- Al2B2N3As (space group R3m), at 3 GPa: PBE+D3(BJ) volume 10 Å³ per atom
- Ge3C (space group P3m1), -1.6% uniaxial strain along [11-20]: GFN1-xTB (tight binding) density of states within about 0.2 eV of the Fermi level 0.098 states/eV per atom, energy relative to the unstrained cell 1.405 meV/atom, uniaxial stress, positive in tension -1.359 GPa
- hexagonal La2O2S (space group P-3m1), +2.25% shear strain between [11-20] and [1-100]: DFT (PBE) static permittivity 18
- TiHf2NbO8 (space group P2), -1.5% uniaxial strain along [010]: DFT (r2SCAN) calculated band gap 0.0 eV
- ReMoO6 (space group P4mm): DFT (r2SCAN) density of states within about 0.2 eV of the Fermi level 0.166 states/eV per atom
- InGa2AlO6 (space group Cm), at 3 GPa: DFT (PBE) lattice constant a 12.30 Å, lattice constant b 3.111 Å, lattice constant c 6.080 Å, density 5.549 g/cm³, mean distance to the nearest neighbour 1.889 Å
- PdNi3GeSi3 (space group Pm): r²SCAN+rVV10 density of states within about 0.2 eV of the Fermi level 0.304 states/eV per atom
- α-MnAs (space group P63/mmc): DFT (r2SCAN) (remark: doubtful: it includes the strain energy of another functional's geometry) energy of formation -0.4 eV per atom [measured: formation enthalpy -59 kJ/mol, or -0.306 eV/atom (single crystal, 298.15 K)]
- Ni2GeSi (space group Pmn21): PW91 energy of formation -0.3 eV per atom
- GdScO3 (space group P3m1): PBE0 (remark: doubtful: the step to a band edge, which was taken from another method's bands, may not hold here) calculated band gap 6.0 eV
- Cd2TeSe (space group P-4m2), -3% biaxial strain in the (001) plane: PBEsol+D3(BJ) (remark: without LO-TO splitting) top optical phonon 191 cm⁻¹
- WVS2Se2 (space group P3m1), +1% biaxial strain in the (0001) plane: PBE+D3(BJ) density of states within about 0.2 eV of the Fermi level 0.295 states/eV per atom, spin polarisation near the Fermi level -43.90 %, largest spin moment on one atom 0.746 μB, energy relative to the unstrained cell 2.548 meV/atom, mean in-plane stress, positive in tension 2.283 GPa
- LiAg2AsO4 (space group I-42m): DFT (PBE) volume 14 Å³ per atom
- CsSe2O6 (space group Fd-3m): PBE+D3 calculated band gap 0.0 eV
- V2W2Se7Te (space group P3m1): DFT-LDA (remark: doubtful: it includes the strain energy of another functional's geometry) energy of formation -0.6 eV per atom
- SnPbGe2 (space group Pmm2), +1.6% uniaxial strain along [001], other dimensions held: DFT (PBE) density of states within about 0.2 eV of the Fermi level 0.215 states/eV per atom, energy relative to the unstrained cell 1.277 meV/atom, uniaxial stress, positive in tension 0.927 GPa
- MoCoSi (space group F-43m), on the lattice of HfCoSi: MS2 net moment 0.3 μB per atom
- CdNi2O4 (space group Fd-3m): DFT (PBEsol) lattice constant a 8.447 Å, density 6.476 g/cm³, mean distance to the nearest neighbour 1.977 Å, shortest distance from O to its first shell of neighbours 1.950 Å, longest distance from O to its first shell of neighbours 2.137 Å
- MgIn3 (space group Pm-3m): DFT (PBE) energy of formation 0.0 eV per atom
- HfSiC2 (space group R3m): DFT (r2SCAN) volume 13 Å³ per atom
- MgCd5S3Se3 (space group P3m1): DFT (r2SCAN) (remark: doubtful: it includes the strain energy of another functional's geometry) energy of formation -0.9 eV per atom
- CaCdPF (space group P4/nmm): DFT-LDA calculated smallest direct gap 1.210 eV
- AgPd6AuSn4 (space group P-3m1), at 6 GPa: DFT (PBEsol) (remark: doubtful) density of states within about 0.4 eV of the Fermi level 0.358 states/eV per atom
- CoNi2Cu2 (space group R3m), -1.5% biaxial strain in the (0001) plane: DFT (PBE) net moment 0.4 μB per atom